Calculated properties

At the HSE06 (relaxed in HSE06) level, the F_O defect in amorphous InGaZnO4 (first shell of the O site before the defect is introduced: Zn at 1.91 Å, In at 2.16, 2.16 and 2.29 Å) (remark: a learned potential made the glass; not checked against measurements; one site in one model; includes a lasting rearrangement of the glass) shows a (+/−) thermodynamic transition level below the conduction band edge of -1.01 eV.